Calculated properties

1. Ag<sub>2</sub>PbSe<sub>2</sub> (P-3m1): DFT-PBEsol (remark: doubtful: the gap is so narrow that the bands may be inverted) effective mass of electrons 0.11 mₑ
2. Ca2PBr (R-3m): DFT-PBEsol effective mass of electrons 0.44 mₑ